Calculations on Mg₂AlGe₂P₅ in C222₁, No. 20 with G0W0 with the Wannier-Mott model (from r2SCAN) (remark: with the binding by the Wannier-Mott model) yield an energy of the lowest direct exciton by G0W0 and the Bethe-Salpeter equation of 2.45 eV.
With G0W0 with the Bethe-Salpeter equation (from r2SCAN), we obtain for alpha-lithia an energy of the lowest direct exciton by G0W0 and the Bethe-Salpeter equation of 7.71 eV and a calculated binding energy of the exciton that the optical gap counts of 1.01 eV.
Calculations on Li3NdAs2 in P-3m1 with G0W0 with the Wannier-Mott model (from r2SCAN) (remark: with the binding by the Wannier-Mott model) yield an energy of the lowest direct exciton by G0W0 and the Bethe-Salpeter equation of 1.65 eV.
With G0W0 with the Bethe-Salpeter equation (from r2SCAN), we obtain for TlBaHfTaO₆ in F4̄3m, No. 216 an energy of the lowest direct exciton by G0W0 and the Bethe-Salpeter equation of 3.60 eV and a calculated binding energy of the exciton that the optical gap counts of 0.20 eV.